{"compound": "W", "space_group": "#223", "system": "Ir_i diffusion", "method": "optB86b-vdW on r2SCAN geometries", "remark": "not checked against measurements", "formation energy of the highest transition state for Ir migration, referenced to bulk Ir [eV]": 7.14}
{"compound": "Zr", "space_group": "#194", "system": "Cr_i diffusion", "method": "DFT (r2SCAN)", "remark": "not checked against measurements", "formation energy of the highest transition state for Cr migration, referenced to bulk Cr [eV]": 2.54}
{"compound": "TaN", "space_group": "P-62m", "system": "Mn migration by the interstitial mechanism", "method": "DFT (r2SCAN)", "remark": "not checked against measurements; may not be converged with the cell's size; a lower path may be missing", "formation energy of the highest transition state for Mn migration, referenced to bulk Mn [eV]": 8.71}
{"compound": "ZrB2", "space_group": "#191", "system": "In_i diffusion", "method": "RPBE on r2SCAN geometries", "remark": "not checked against measurements; may not be converged with the cell's size; a lower path may be missing", "formation energy of the highest transition state for In migration, referenced to bulk In [eV]": 15.21}
{"compound": "MoSi2", "space_group": "I4/mmm", "system": "Mg migration by the interstitial mechanism", "method": "PBEsol on r2SCAN geometries", "remark": "not checked against measurements; may not be converged with the cell's size", "formation energy of the highest transition state for Mg migration, referenced to bulk Mg [eV]": 7.96}
{"compound": "Ta", "space_group": "#136", "system": "Cr_i diffusion", "method": "PBEsol on r2SCAN geometries", "remark": "not checked against measurements", "formation energy of the highest transition state for Cr migration, referenced to bulk Cr [eV]": 3.66}
{"compound": "HfB2", "space_group": "#191", "system": "Ni_i diffusion", "method": "optB86b-vdW on r2SCAN geometries", "remark": "not checked against measurements; may not be converged with the cell's size", "formation energy of the highest transition state for Ni migration, referenced to bulk Ni [eV]": 7.95}